{"compound": "ZnGd3O", "space_group": "R-3m", "method": "LDA+U+SOC", "net magnetic moment μ [μB per atom]": 0.00}